Calculated properties

Al<sub>3</sub>In<sub>2</sub>N<sub>5</sub> (#166), pressure: 7.5 GPa / DD-PBE0 / computed band gap: 3.75 eV
Cu<sub>4</sub>CdCaO<sub>6</sub> (#25), under biaxial strain of -3% in the (100) plane / HSE06 / computed band gap: 0.00 eV